Simulation summary

LaYAs2Te2 (P21/m), (2+2) SL by PET-MAD-S 1.6 (machine-learned potential) → shear modulus (VRH average) 31.31 GPa, Hill-averaged Young's modulus 78.94 GPa, Voigt-Reuss-Hill Poisson ratio ν_VRH 0.261, longitudinal sound speed in the polycrystalline material 3.905 km s⁻¹, polycrystalline transverse sound velocity 2.221 km s⁻¹, Debye characteristic temperature from elastic data 243.2 K
Mg3ZnSe2S2 (Pm), (2+2) SL by r2SCAN → cell volume per atom 23 Å³/atom
WPtRhCo (Pma2), (2+2) SL by optPBE-vdW (remark: doubtful: it includes the strain energy of another functional's geometry) → ΔEf -0.2 eV per atom
MoCo2Al3 (P4/mmm) by SevenNet-l3i5 (machine-learned potential) → shear modulus (VRH average) 65.70 GPa, Hill-averaged Young's modulus 176.0 GPa, elastic stiffness coefficient c11 234.3 GPa, elastic stiffness coefficient c12 151.4 GPa, elastic stiffness coefficient c13 164.6 GPa, elastic stiffness coefficient c33 214.0 GPa
LaCePt8 (P4/mmm), 1 + 1 superlattice by LDA+SOC → ΔEf -0.5 eV per atom
tetragonal Mo2B (I4/mcm) by RPA@r²SCAN → ΔEf -0.3 eV per atom [expt.: formation enthalpy = -106.8 kJ/mol, or -0.369 eV/atom (tetragonal)]
AgC2N3 (Cmcm) by SevenNet-0+D3(BJ) (machine-learned potential) → ΔEf 0.3 eV per atom
W6SnPb (Pm-3), (1+1) SL by optPBE-vdW → theoretical VBM–CBM gap 0.0 eV